According to HSE06 with spin-orbit coupling, tetragonal CuAu2VTe4 (P-42m) has a HSE06+SOC band gap of 0.68 eV and an E_inv (HSE06, negative for inverted bands) of 1.06 eV.